Within r2SCAN+U, K4CuNi3F12 [I4/mmm] is found to have an electrons per atom (filled shells, K 3p) of 6.0, a band centre from the valence band top (filled shells, K 3p) of -11.26 eV, an electrons per atom (filled shells, Cu 3d) of 9.1, a band centre from the valence band top (filled shells, Cu 3d) of -3.46 eV, an electrons per atom (filled shells, Ni 3d) of 8.1 and a band centre from the valence band top (filled shells, Ni 3d) of -2.34 eV.
RbCeP2S6 [P2_1/c] was studied in r2SCAN+rVV10, where its electrons per atom (filled shells, S 3p) equals 4.6 and its band centre from the valence band top (filled shells, S 3p) equals -3.06 eV.
Within r²SCAN, RbCO2N4 [C2/c] is found to have an electrons per atom (filled shells, Rb 4p) of 6.0, a band centre from the valence band top (filled shells, Rb 4p) of -9.34 eV, an electrons per atom (filled shells, C 2p) of 2.0, a band centre from the valence band top (filled shells, C 2p) of -7.06 eV, an electrons per atom (filled shells, O 2p) of 4.5 and a band centre from the valence band top (filled shells, O 2p) of -3.56 eV.
Within r²SCAN, ScPdCuAu [I-4m2] is found to have an electrons per atom (filled shells, Au 5d) of 9.6 and a band centre from the Fermi level (filled shells, Au 5d) of -5.39 eV.
ScSnH [P-6m2] was studied in r²SCAN, where its electrons per atom (filled shells, Sc 3d) equals 1.9, its band centre from the Fermi level (filled shells, Sc 3d) equals -2.61 eV, its electrons per atom (filled shells, Sn 5s) equals 1.5, its band centre from the Fermi level (filled shells, Sn 5s) equals -7.23 eV, its electrons per atom (filled shells, Sn 5p) equals 2.8 and its band centre from the Fermi level (filled shells, Sn 5p) equals -2.64 eV.
BiSbTe3 [P2_1/m] was studied in r2SCAN+rVV10, where its electrons per atom (filled shells, Te 5s) equals 1.9, its band centre from the valence band top (filled shells, Te 5s) equals -10.84 eV, its electrons per atom (filled shells, Te 5p) equals 4.3 and its band centre from the valence band top (filled shells, Te 5p) equals -2.33 eV.
ZrCoSn [F-43m] was studied in r²SCAN, where its electrons per atom (filled shells, Sn 5p) equals 3.1 and its band centre from the Fermi level (filled shells, Sn 5p) equals -2.58 eV.
RbBeInF6 [P2_1/m] was studied in r²SCAN, where its electrons per atom (filled shells, Rb 4p) equals 5.9, its band centre from the valence band top (filled shells, Rb 4p) equals -6.18 eV, its electrons per atom (filled shells, In 5s) equals 0.4, its band centre from the valence band top (filled shells, In 5s) equals -4.39 eV, its electrons per atom (filled shells, In 5p) equals 0.6 and its band centre from the valence band top (filled shells, In 5p) equals -2.80 eV.
Mg8In2Sb [C2/m] was studied in r²SCAN, where its electrons per atom (filled shells, In 5s) equals 1.6, its band centre from the Fermi level (filled shells, In 5s) equals -5.55 eV, its electrons per atom (filled shells, In 5p) equals 3.3, its band centre from the Fermi level (filled shells, In 5p) equals -2.76 eV, its electrons per atom (filled shells, Sb 5s) equals 1.9 and its band centre from the Fermi level (filled shells, Sb 5s) equals -9.82 eV.
TaMo3Fe8 [P3m1] was studied in r²SCAN, where its electrons per atom (filled shells, Ta 5d) equals 4.0, its band centre from the Fermi level (filled shells, Ta 5d) equals -2.47 eV, its electrons per atom (filled shells, Mo 4d) equals 5.4, its band centre from the Fermi level (filled shells, Mo 4d) equals -2.30 eV, its electrons per atom (filled shells, Fe 3d) equals 6.7 and its band centre from the Fermi level (filled shells, Fe 3d) equals -2.73 eV.
Within r2SCAN+rVV10, TlCuPaSe3 [Cmcm] is found to have an electrons per atom (filled shells, Pa 5f) of 1.9, a band centre from the valence band top (filled shells, Pa 5f) of -1.02 eV, an electrons per atom (filled shells, Se 4p) of 4.5 and a band centre from the valence band top (filled shells, Se 4p) of -3.54 eV.
Au3In2Bi [Cmcm] was studied in r²SCAN, where its electrons per atom (filled shells, Au 5d) equals 9.6, its band centre from the Fermi level (filled shells, Au 5d) equals -4.89 eV, its electrons per atom (filled shells, In 5s) equals 1.4, its band centre from the Fermi level (filled shells, In 5s) equals -5.31 eV, its electrons per atom (filled shells, In 5p) equals 2.0 and its band centre from the Fermi level (filled shells, In 5p) equals -3.44 eV.
Within r2SCAN+rVV10, C15H15BrO3 [P2_1] is found to have an electrons per atom (filled shells, C 2p) of 2.8, a band centre from the valence band top (filled shells, C 2p) of -5.50 eV, an electrons per atom (filled shells, H 1s) of 0.7, a band centre from the valence band top (filled shells, H 1s) of -5.89 eV, an electrons per atom (filled shells, O 2p) of 4.4 and a band centre from the valence band top (filled shells, O 2p) of -5.18 eV.
La2NiGe2 [C2/m] was studied in r²SCAN, where its electrons per atom (filled shells, La 5d) equals 2.1, its band centre from the Fermi level (filled shells, La 5d) equals -2.25 eV, its electrons per atom (filled shells, La 4f) equals 0.2, its band centre from the Fermi level (filled shells, La 4f) equals -1.53 eV, its electrons per atom (filled shells, Ni 3d) equals 8.9 and its band centre from the Fermi level (filled shells, Ni 3d) equals -1.83 eV.
U3O8(OH)2 [P-1] was studied in r²SCAN, where its electrons per atom (filled shells, H 1s) equals 0.3 and its band centre from the valence band top (filled shells, H 1s) equals -5.26 eV.
In2S5 [Cc] was studied in r2SCAN+rVV10, where its electrons per atom (filled shells, In 5s) equals 1.0, its band centre from the valence band top (filled shells, In 5s) equals -6.22 eV, its electrons per atom (filled shells, In 5p) equals 1.5, its electrons per atom (filled shells, S 3p) equals 4.4 and its band centre from the valence band top (filled shells, S 3p) equals -3.02 eV.
Rb4AuI2Br [P2/m] was studied in r2SCAN+rVV10, where its electrons per atom (filled shells, Br 4p) equals 5.8 and its band centre from the valence band top (filled shells, Br 4p) equals -1.37 eV.
Within r²SCAN, Hf4ZnSnN2 [P-6m2] is found to have an electrons per atom (filled shells, Hf 5d) of 2.9, a band centre from the Fermi level (filled shells, Hf 5d) of -3.14 eV, an electrons per atom (filled shells, Zn 3d) of 9.9, a band centre from the Fermi level (filled shells, Zn 3d) of -7.09 eV, an electrons per atom (filled shells, Sn 5s) of 1.3 and a band centre from the Fermi level (filled shells, Sn 5s) of -8.21 eV.
Within r²SCAN, LaIrIn3 [Pnma] is found to have an electrons per atom (filled shells, In 5s) of 1.1, a band centre from the Fermi level (filled shells, In 5s) of -5.78 eV, an electrons per atom (filled shells, In 5p) of 2.0 and a band centre from the Fermi level (filled shells, In 5p) of -3.02 eV.
Within r²SCAN, K2HgSn [Cmcm] is found to have an electrons per atom (filled shells, Sn 5p) of 3.8 and a band centre from the valence band top (filled shells, Sn 5p) of -1.26 eV.
Within r²SCAN, PdPt6Zn [P4/mmm] is found to have an electrons per atom (filled shells, Pd 4d) of 9.3, a band centre from the Fermi level (filled shells, Pd 4d) of -2.79 eV, an electrons per atom (filled shells, Pt 5d) of 9.0, a band centre from the Fermi level (filled shells, Pt 5d) of -3.37 eV, an electrons per atom (filled shells, Zn 3d) of 10 and a band centre from the Fermi level (filled shells, Zn 3d) of -7.26 eV.
Cs2US2F2 [C2/m] was studied in r2SCAN+rVV10, where its electrons per atom (filled shells, S 3p) equals 4.8, its band centre from the valence band top (filled shells, S 3p) equals -2.36 eV, its electrons per atom (filled shells, F 2p) equals 5.5 and its band centre from the valence band top (filled shells, F 2p) equals -5.89 eV.
HoNiGe3 [Cmmm] was studied in r²SCAN, where its electrons per atom (filled shells, Ho 5d) equals 2.3, its band centre from the Fermi level (filled shells, Ho 5d) equals -3.01 eV, its electrons per atom (filled shells, Ni 3d) equals 8.9, its band centre from the Fermi level (filled shells, Ni 3d) equals -2.65 eV, its electrons per atom (filled shells, Ge 4s) equals 1.4 and its band centre from the Fermi level (filled shells, Ge 4s) equals -9.25 eV.
Zr3CBi [Cmcm] was studied in r²SCAN, where its electrons per atom (filled shells, Bi 6p) equals 3.6 and its band centre from the Fermi level (filled shells, Bi 6p) equals -3.56 eV.
Within r²SCAN, Y2NiSn [P2_1/m] is found to have an electrons per atom (filled shells, Y 4d) of 2.0, a band centre from the Fermi level (filled shells, Y 4d) of -1.88 eV, an electrons per atom (filled shells, Ni 3d) of 8.9, a band centre from the Fermi level (filled shells, Ni 3d) of -1.76 eV, an electrons per atom (filled shells, Sn 5s) of 1.4 and a band centre from the Fermi level (filled shells, Sn 5s) of -7.66 eV.
Within r²SCAN, Yb2Ni3B6 [Cmmm] is found to have an electrons per atom (filled shells, B 2p) of 2.5 and a band centre from the Fermi level (filled shells, B 2p) of -4.16 eV.
Ti3NiPt2Ga2Al [Amm2] was studied in r²SCAN, where its electrons per atom (filled shells, Ga 4s) equals 1.2, its band centre from the Fermi level (filled shells, Ga 4s) equals -7.27 eV, its electrons per atom (filled shells, Ga 4p) equals 2.5, its band centre from the Fermi level (filled shells, Ga 4p) equals -3.58 eV, its electrons per atom (filled shells, Al 3p) equals 2.5 and its band centre from the Fermi level (filled shells, Al 3p) equals -3.56 eV.
LaAuGe2 [Cmcm] was studied in r²SCAN, where its electrons per atom (filled shells, La 5d) equals 2.1, its band centre from the Fermi level (filled shells, La 5d) equals -2.67 eV, its electrons per atom (filled shells, La 4f) equals 0.2, its band centre from the Fermi level (filled shells, La 4f) equals -1.77 eV, its electrons per atom (filled shells, Au 5d) equals 9.5 and its band centre from the Fermi level (filled shells, Au 5d) equals -5.70 eV.
Sc4GaGeN [Cmcm] was studied in r²SCAN, where its electrons per atom (filled shells, Ge 4s) equals 1.5, its band centre from the Fermi level (filled shells, Ge 4s) equals -8.75 eV, its electrons per atom (filled shells, Ge 4p) equals 3.5, its band centre from the Fermi level (filled shells, Ge 4p) equals -2.37 eV, its electrons per atom (filled shells, N 2p) equals 4.2 and its band centre from the Fermi level (filled shells, N 2p) equals -4.59 eV.
Within r²SCAN, Sc4Rh3Ga [P4/mmm] is found to have an electrons per atom (filled shells, Ga 4p) of 2.5 and a band centre from the Fermi level (filled shells, Ga 4p) of -2.58 eV.
Within r²SCAN, Pd14PtAg [Amm2] is found to have an electrons per atom (filled shells, Pd 4d) of 9.3, a band centre from the Fermi level (filled shells, Pd 4d) of -2.52 eV, an electrons per atom (filled shells, Pt 5d) of 9.0, a band centre from the Fermi level (filled shells, Pt 5d) of -2.86 eV, an electrons per atom (filled shells, Ag 4d) of 9.8 and a band centre from the Fermi level (filled shells, Ag 4d) of -4.23 eV.
Within r2SCAN+rVV10, K4Y3ScS8 [R-3m] is found to have an electrons per atom (filled shells, K 3p) of 6.0, a band centre from the valence band top (filled shells, K 3p) of -12.81 eV, an electrons per atom (filled shells, Y 4d) of 1.8, an electrons per atom (filled shells, Sc 3d) of 1.5, an electrons per atom (filled shells, S 3p) of 5.0 and a band centre from the valence band top (filled shells, S 3p) of -1.53 eV.